With HSE06@PBE, we obtain for a (0001)-oriented surface of β-Si₃N₄ (4.4 Å film) an IP of 6.74 eV.

With PBE+D3(BJ), we obtain for a two-dimensional structure of monoclinic HfPtSSe₃ (Pm, monoclinic) (2 layers) (remark: doubtful) an IP of 5.19 eV.

Calculations on the (10-10) surface of wurtzite AlN (P63mc) (10.8 Å film) with PBEsol+D3(BJ) yield an IP of 5.73 eV. Experiment gives AlN (P63mc) an ionisation energy of 9.5 eV (air-exposed epitaxial film, unchanged after sputter and anneal, synchrotron ARUPS).

With PBE, we obtain for a two-dimensional structure of orthorhombic ordered W₀.₅Mo₀.₅Se₂ (Pmmn, orthorhombic) (3 layers) an IP of 4.94 eV.

With revTPSS, we obtain for a (112̄0)-oriented surface of rhombohedral ordered Ba₀.₅Sr₀.₅F₂ (R3̄m, rhombohedral) (8.6 Å film) an IP of 6.45 eV.

Calculations on a (112̄0)-oriented surface of rhombohedral ordered GaAs₀.₄Sb₀.₆ (R3m, rhombohedral) (4.3 Å film) with PBE yield an IP of 4.97 eV.

Calculations on a (110)-oriented surface of chalcopyrite CuAlTe₂ (6.4 Å film) with HSE06 yield an IP of 5.65 eV.

Calculations on a (112̄0)-oriented surface of trigonal ordered PbS₀.₅Te₀.₅ (P3m1, trigonal) (8.6 Å film) with PBE yield an IP of 4.46 eV.